{"compound": "monoclinic gallium oxide", "system": "point defect Fe(Ga), charge +1, spin 2, on the Ga site with 6 O at a mean 2.00 Å, about C1 symmetry, nucleus: O with 3 Ga at 1.90 to 2.18 Å and 1 Fe at 1.91 Å, 1.91 Å from the atom with the most spin", "method": "HSE06", "remark": "the ground state is unsure", "¹⁷O HFC principal value Aii (lowest in magnitude) [MHz]": 0.72, "principal component of A(¹⁷O) with the second-largest magnitude [MHz]": -6.97, "oxygen-17 hyperfine interaction tensor eigenvalue farthest from zero [MHz]": -7.95, "core-polarization contribution to the ¹⁷O isotropic hyperfine coupling constant [MHz]": -1.49}
{"compound": "InGaZnO4", "space_group": "P2/m", "system": "interstitial Ga, Ga and Zn ordered in rows, charge +2, spin 1/2, about Cs symmetry, nucleus: O with 1 Ga at 1.91 Å, 1 Zn at 2.08 Å and 2 In at 2.22 Å, 2.96 Å from the atom with the most spin, mean of 2 alike", "method": "HSE06", "remark": "this charge is never the stable one", "¹⁷O HFC principal value Aii (lowest in magnitude) [MHz]": -75.4, "principal component of A(¹⁷O) with the second-largest magnitude [MHz]": -75.5, "oxygen-17 hyperfine interaction tensor eigenvalue farthest from zero [MHz]": -113, "core-polarization contribution to the ¹⁷O isotropic hyperfine coupling constant [MHz]": 8.98}
{"compound": "rutile germanium dioxide", "space_group": "P42/mnm", "system": "Va(O)–Va(Ge), charge -1, spin 1/2, about Cs symmetry, nucleus: O with 2 Ge at 1.90 to 1.91 Å, with the most spin", "method": "HSE06", "¹⁷O HFC principal value Aii (lowest in magnitude) [MHz]": 80.3, "principal component of A(¹⁷O) with the second-largest magnitude [MHz]": 84.1, "oxygen-17 hyperfine interaction tensor eigenvalue farthest from zero [MHz]": -316, "core-polarization contribution to the ¹⁷O isotropic hyperfine coupling constant [MHz]": 113}
{"compound": "wurtzite zinc oxide", "system": "point defect Pt(Zn), charge +2, spin 1, about C3v symmetry, nucleus: O with 1 Pt at 2.03 Å and 3 Zn at 2.05 Å, 2.03 Å from the atom with the most spin", "method": "HSE06", "remark": "the ground state is unsure", "¹⁷O HFC principal value Aii (lowest in magnitude) [MHz]": 0.94, "principal component of A(¹⁷O) with the second-largest magnitude [MHz]": -3.46, "oxygen-17 hyperfine interaction tensor eigenvalue farthest from zero [MHz]": -3.46, "core-polarization contribution to the ¹⁷O isotropic hyperfine coupling constant [MHz]": 0.92}
{"compound": "monoclinic zirconia", "space_group": "P21/c", "system": "point defect Cu(Zr), charge -2, spin 1/2, about C1 symmetry, nucleus: O with 1 Cu at 1.96 Å and 3 Zr at 2.13 to 2.25 Å, 1.96 Å from the atom with the most spin", "method": "HSE06", "¹⁷O HFC principal value Aii (lowest in magnitude) [MHz]": -25.0, "principal component of A(¹⁷O) with the second-largest magnitude [MHz]": -25.1, "oxygen-17 hyperfine interaction tensor eigenvalue farthest from zero [MHz]": -50.6, "core-polarization contribution to the ¹⁷O isotropic hyperfine coupling constant [MHz]": 6.13}
{"compound": "anatase titanium dioxide", "system": "point defect Va(Ti), charge -1, spin 1/2, about Cs symmetry, nucleus: O with 2 Ti at 1.79 to 1.82 Å, 2.62 Å from the atom with the most spin, mean of 2 alike", "method": "HSE06", "remark": "this charge is never the stable one; the state is in doubt", "¹⁷O HFC principal value Aii (lowest in magnitude) [MHz]": -3.58, "principal component of A(¹⁷O) with the second-largest magnitude [MHz]": -3.71, "oxygen-17 hyperfine interaction tensor eigenvalue farthest from zero [MHz]": -7.95, "core-polarization contribution to the ¹⁷O isotropic hyperfine coupling constant [MHz]": 0.85}
{"compound": "alpha-Al2O3", "space_group": "R-3c", "system": "Ga on Al's site, charge -1, spin 1/2, about C3 symmetry, nucleus: O with 4 Al at 1.82 to 2.03 Å, 4.2 Å from the atom with the most spin, mean of 3 alike", "method": "HSE06", "remark": "this charge is never the stable one", "¹⁷O HFC principal value Aii (lowest in magnitude) [MHz]": -9.22, "principal component of A(¹⁷O) with the second-largest magnitude [MHz]": -9.26, "oxygen-17 hyperfine interaction tensor eigenvalue farthest from zero [MHz]": -11.2, "core-polarization contribution to the ¹⁷O isotropic hyperfine coupling constant [MHz]": 0.25}
{"compound": "HfZrO4", "space_group": "Pc", "system": "vacancy of O next to interstitial H, polar orthorhombic phase, Hf and Zr in alternate (001) planes, charge -2, spin 1/2, on the O site with 1 Hf and 2 Zr at a mean 2.11 Å, about C1 symmetry, nucleus: O with 1 Hf at 2.09 Å and 2 Zr at 2.10 to 2.13 Å, 3.59 Å from the atom with the most spin", "method": "HSE06", "¹⁷O HFC principal value Aii (lowest in magnitude) [MHz]": -2.07, "principal component of A(¹⁷O) with the second-largest magnitude [MHz]": -2.34, "oxygen-17 hyperfine interaction tensor eigenvalue farthest from zero [MHz]": -13.3, "core-polarization contribution to the ¹⁷O isotropic hyperfine coupling constant [MHz]": 2.47}
{"compound": "hafnium oxide (HfO2)", "space_group": "Pca21", "system": "point defect Al(Hf), charge 0, spin 1/2, about C1 symmetry, nucleus: O with 1 Al at 1.98 Å and 2 Hf at 2.04 to 2.15 Å, 2.45 Å from the atom with the most spin", "method": "HSE06", "remark": "a lower, rearranged state exists; the electron may be partly the host's own", "¹⁷O HFC principal value Aii (lowest in magnitude) [MHz]": -2.24, "principal component of A(¹⁷O) with the second-largest magnitude [MHz]": -2.64, "oxygen-17 hyperfine interaction tensor eigenvalue farthest from zero [MHz]": -56.1, "core-polarization contribution to the ¹⁷O isotropic hyperfine coupling constant [MHz]": 15.0}
{"compound": "beta-silicon nitride", "space_group": "P63/m", "system": "O(i)–Va(Si), charge +3, spin 1/2, about C1 symmetry, nucleus: O with 2 N at 1.37 to 1.41 Å, part of the defect, 1.37 Å from the atom with the most spin", "method": "HSE06", "¹⁷O HFC principal value Aii (lowest in magnitude) [MHz]": 11.2, "principal component of A(¹⁷O) with the second-largest magnitude [MHz]": 13.9, "oxygen-17 hyperfine interaction tensor eigenvalue farthest from zero [MHz]": -25.3, "core-polarization contribution to the ¹⁷O isotropic hyperfine coupling constant [MHz]": 7.53}
{"compound": "cubic Y2O3", "space_group": "Ia-3", "system": "vacancy of O, charge +1, spin 1/2, about C1 symmetry, nucleus: O with 4 Y at 2.24 to 2.34 Å, 4.54 Å from the atom with the most spin", "method": "HSE06", "¹⁷O HFC principal value Aii (lowest in magnitude) [MHz]": -5.80, "principal component of A(¹⁷O) with the second-largest magnitude [MHz]": -5.94, "oxygen-17 hyperfine interaction tensor eigenvalue farthest from zero [MHz]": -12.5, "core-polarization contribution to the ¹⁷O isotropic hyperfine coupling constant [MHz]": 1.45}
{"compound": "quartz (silica)", "space_group": "P3221", "system": "Ge(Si)–Ge(Si), charge -1, spin 1/2, about C1 symmetry, nucleus: O with 1 Si at 1.58 Å and 1 Ge at 1.80 Å, 1.8 Å from the atom with the most spin", "method": "HSE06", "remark": "this charge is never the stable one", "¹⁷O HFC principal value Aii (lowest in magnitude) [MHz]": -46.9, "principal component of A(¹⁷O) with the second-largest magnitude [MHz]": -46.9, "oxygen-17 hyperfine interaction tensor eigenvalue farthest from zero [MHz]": -56.0, "core-polarization contribution to the ¹⁷O isotropic hyperfine coupling constant [MHz]": 1.08}